Simulation summary

HISS + transition-state theory with a kT/h prefactor run on V_N near the interfaces of SiO2 on polar-terminated Al0.25Ga0.75N, 0.7 Å into the Al0.25Ga0.75N from interface 2, the N face, (000-1), of Al0.25Ga0.75N against SiO2, total charge +1, reaction: among the atoms of the N vacancy + H2, a step that breaks Al-H, Ga-H, Ga-H and Si-H and forms Al-H, Ga-H, Ga-H and Si-H (remark: one path at one site in one model; a more direct path may be much lower; not checked against measurements) finished: log10 of the zero-point-corrected forward rate per second (at 125 °C) = -25.6, log10 of the zero-point-corrected forward rate per second (at 400 °C) = -9.6, log10 of the zero-point-corrected reverse rate per second (at 125 °C) = -25.6, log10 of the zero-point-corrected reverse rate per second (at 400 °C) = -9.6
GGA-PBEsol run on BeSe (No. 216), under (111)[11-2] shear, all other stress components relaxed (remark: not checked against measurements; another distortion may set in much earlier) finished: engineering shear strain at the peak stress = 49 %
ωB97M-V//r2SCAN+rVV10 run on bulk solid MgCl2 (R-3m), etch reaction MgCl2(s) + SMe2(g) → MgCl2(SMe2)(g) (remark: only r2SCAN+rVV10 has a lab check's verdict) finished: overall reaction energy per atom removed = 1.73 eV
LAK + Landauer transport run on N-terminated NaCl-type TaN(111)/fcc Rh(111) heterostructure, bottom-up sequence, lattice matching 3:4 (surface cells), largest strain 0.1%, in-plane rotation of close-packed rows 30° per successive crystal (remark: the same calculation in r2SCAN missed its lab check on sharp joins of pure metals; an idealized interface; a layer is distorted or partly rebuilt) finished: specific resistance = 14.1 fΩ m², mean electron reflection probability (incident from the lower TaN) = 95.9 %, mean electron reflection probability (incident from the upper Rh) = 96.9 %, Landauer conductance per area = 0.06823 ×10¹⁵ S/m²
binary-encounter-Bethe (BEB) theory on Hartree-Fock orbitals with an ωB97M-V threshold run on gaseous SiMeI3, name: triiodo(methyl)silane (remark: this method missed its lab check) finished: peak total electron-impact ionization cross section = 20.8 Å²
HSE06//r2SCAN+rVV10 run on amorphous HfO2 with an initial OH density of 6.7 × 10¹⁴ cm⁻², after adsorbing 0.8 × 10¹⁴ HF cm⁻², reaction HF(g) → HF(surface, split or whole), A = 1.20 nm² per surface cell (remark: not checked against measurements; a rebuilt layer, which a real surface needn't reach; one patch of a glass that a learned potential made) finished: mean reaction energy (from zero up to this coverage) = -1.15 eV
rev-vdW-DF2 run on adsorbed SiH3CH3 → adsorbed SiH2CH3 + adsorbed H on Co/Si-terminated CoSi(100) bearing 0.6 iPr-dad ligands per nm², 1.56 nm² cell, iPr-dad: 1,4-diisopropyl-1,4-diazabutadiene (remark: not checked against measurements; an adsorbed state may be short-lived; it may split as it lands) finished: reaction energy (each species adsorbed separately) = -0.55 eV
HSE run on alpha-quartz O2Si, carbon–hydrogen defect pair (C_Si–H_i), total magnetic moment 0 μB for q = +1 and 1 μB for q = 0, metastable configuration at q = +1 (remark: it has rearranged away from the named sites; one charge is never the lowest (negative U); such energies were too low in their lab check) finished: vertical emission energy if radiative (electron capture at charge +1) = 0.82 eV, vertical photoionization energy (electron release from charge 0) = 5.61 eV, vertical emission energy if radiative (hole capture at charge 0) = 2.22 eV, vertical photoionization energy (hole release from charge +1) = 7.01 eV
harmonic transition-state theory on r2SCAN+rVV10//rev-vdW-DF2 run on the reaction CH3CH2CH2C* → CH3CH2CHC* + H* on Al/Cu-terminated θ-CuAl2(101) (remark: the same calculation in rev-vdW-DF2 missed its lab check on barriers) finished: log10 of the forward rate constant in s⁻¹ (200 °C) = 5.5, log10 of the forward rate constant in s⁻¹ (300 °C) = 6.8, log10 of the forward rate constant in s⁻¹ (400 °C) = 7.8, log10 of the backward rate constant in s⁻¹ (300 °C, per site at unit coverages) = 5.2
r2SCAN-D4//ωB97X-D3(BJ) run on initial complex formed between Ni(CH3O)Cl and CH3OH in the gas phase before protolytic cleavage to Ni(CH3O)2 and HCl, multiplicity = 3 (remark: not checked against measurements) finished: enthalpy at 298 K relative to the separated reactants = -72.4 kJ/mol
HSE06 ΔSCF on r2SCAN+rVV10 geometries run on hydroxylated hexagonal La2O3(0001) (10.0 OH/nm²), C atom (in C6H17HfN2O; bonded to 3 H and C; one of 2 alike) of the adsorbed product of the step O-Hf(NEtMe)3* + H2O → O-Hf(NEtMe)2(OH)* + HNEtMe (earlier: Hf(NEtMe)4 binds at O-H and loses NEtMe as HNEtMe), adsorption density 0.83 nm⁻² (remark: not checked against measurements; one of several forms of this termination; the surface is metastable, as it has a lower form; the product may have lower forms; a little less sure, as it converged slowly) finished: core-level C 1s binding-energy shift (relative to C bonded to 3 H and C in gaseous Hf(NEtMe)4) = -1.37 eV
r2SCAN+rVV10 on rev-vdW-DF2 geometries run on uncoated RuO2(110) substrate, ordered monolayer of the alcohol C4H10O (R-OH → RO* + H*, R = butyl, H* on a surface anion), 5.1 × 10¹⁴ molecules/cm², 2 per cell (remark: this kind of calculation missed its lab check; r2SCAN+rVV10's magnetism here may be an artefact; such changes were mostly too negative; protons moved, so the layer isn't quite the equation's product; without spin, though the layer may be magnetic) finished: change in work function on coating = -1.29 eV